{"compound": "SiF₆-pillared copper framework with 1:1 aminopyrazine and pyrazine linkers", "method": "r2SCAN-D4", "binding energy of CO₂ [kJ/mol]": 55.8, "binding energy of C₂H₂ [kJ/mol]": 51.9, "xenon binding strength [kJ/mol]": 29.4}